formula	space group	system	method	remark	result
reaction WO2Cl2(g) + e⁻ → WOCl2⁻(g) + O(g)	-	-	r2SCAN-D4//ωB97X-D3(BJ)	not checked against measurements	thermochemical reaction threshold ΔE(0 K) 5.51 eV
clean RuAl(110)	-	F atom (bonded to 2 Al of the surface) of reacted SF6 (split into F3S (on Ru), 2 × F (on Al and Ru) and F (on Al)), coverage 1.00 per nm²	r2SCAN+rVV10	other products may be lower	shortest F–Al bond length to the surface 1.89 Å; maximum F–Al bond distance to the substrate 1.96 Å; height z (z = 0 at the top heavy atom of the adsorbate-free surface) 1.4 Å
a-InGaZnO4 (cooling rate 3 K/ps)	-	O atom (bonded to 1 In and 2 Ga; 3.86 Å from the defect) at an O vacancy (charge +2; the missing O was bonded to 1 In, 1 Ga and 1 Zn; nearest metals Zn at 2.3 Å, Zn at 2.8 Å, Ga at 3.0 Å, Ga at 3.0 Å and In at 3.2 Å)	r²SCAN	such values missed their lab check; a learned potential made the glass	NQCC C_Q for ¹⁷O 3.99 MHz; asymmetry parameter of the nuclear quadrupole interaction 0.80
zinc blende indium phosphide	F-43m	interstitial P (P_i), charge +1	r²SCAN	such values missed their lab check, which had only other elements; one k-point can split like atoms by about 0.3 eV	ΔEB(P 2p) w.r.t. perfect bulk (initial-state approx., 1 atom, 4.8 Å from defect center) 0.17 eV